{"compound": "monoclinic TiCs2F4Cl2", "space_group": "C2/m, #12", "method": "mBEEF", "remark": "doubtful: it includes the strain energy of another functional's geometry", "E_form [eV per atom]": -3.04}
{"compound": "monoclinic niobium chromium sulfide NbCrS5", "space_group": "P21/m, #11", "system": "2D sheet, 1L", "method": "SevenNet-l3i5 (machine-learned potential)", "remark": "doubtful: it includes the strain energy of another functional's geometry", "E_form [eV per atom]": -0.70}
{"compound": "AcZnPO", "space_group": "P4/nmm", "method": "r2SCAN", "E_form [eV per atom]": -2.06}
{"compound": "trigonal lithium titanium fluoride Li2TiF6", "space_group": "P-31m, #162", "method": "MS0", "E_form [eV per atom]": -3.32}
{"compound": "tetragonal lanthanum ruthenium iron phosphide LaRuFeP2", "space_group": "I-4m2, #119", "method": "HSE06", "remark": "doubtful: it includes the strain energy of another functional's geometry", "E_form [eV per atom]": -0.87}
{"compound": "ScRh6Ga5", "space_group": "Cmmm", "method": "PBEsol", "E_form [eV per atom]": -0.82}
{"compound": "tetragonal CoCu2Sr2O2Se2", "space_group": "I4/mmm, #139", "method": "PBEsol", "E_form [eV per atom]": -1.33}
{"compound": "MgZnSnO4", "space_group": "Imma", "method": "r2SCAN", "E_form [eV per atom]": -2.12}
{"compound": "tetragonal BaPd2Ag4 intermetallic", "space_group": "I4/mmm, #139", "method": "PBEsol", "E_form [eV per atom]": -0.17}
{"compound": "Ti3NiS6", "space_group": "R-3", "method": "PET-OMat-S (machine-learned potential)", "E_form [eV per atom]": -1.19}
{"compound": "L12 Ru3Nb", "space_group": "Pm-3m, #221", "method": "LDA", "remark": "doubtful: it includes the strain energy of another functional's geometry", "E_form [eV per atom]": -0.11}
{"compound": "InAl3AsSb3", "space_group": "Cm", "method": "HSE06", "E_form [eV per atom]": -0.31}
{"compound": "hexagonal magnesium yttrium copper germanide Mg3Y3CuGe2", "space_group": "P-62m, #189", "method": "PBEsol", "E_form [eV per atom]": -0.62}
{"compound": "Ti3RuPd4", "space_group": "P4/mmm", "method": "HSE06", "remark": "doubtful: it includes the strain energy of another functional's geometry", "E_form [eV per atom]": -0.82}
{"compound": "orthorhombic HfRh3In2 intermetallic", "space_group": "Cmmm, #65", "method": "PBEsol", "E_form [eV per atom]": -0.66}
{"compound": "tetragonal RuCuAl3 intermetallic", "space_group": "I4mm, #107", "method": "BLYP", "remark": "doubtful: it includes the strain energy of another functional's geometry", "E_form [eV per atom]": -0.40}